crystal & system & functional & remark & ΔE_ads of the pre-reaction complex (negative when bound) [eV] & ΔE_rxn (separated reactants → separated products) [eV] & pre-desorption reaction energy E_rxn (vs. separated reactants) [eV] & energy required to desorb the gaseous product [eV] \\
\hline
α-cristobalite SiO2(101) with 4.9 single silanols per nm² & reaction O-Mg(C5H5)* + H2O2 → O-Mg(OOH)* + CpH (co-reactant's ligand exchange; following O-H* + MgCp2 → O-Mg(C5H5)* + CpH; the grafted Mg is bonded to one O and one OH of the surface), 1.63 nm² cell & HSE06-D3(BJ)//r²SCAN+rVV10 with a ωB97M-V cluster correction & not checked against measurements & -0.84 & -0.24 & -0.96 & 0.73 \\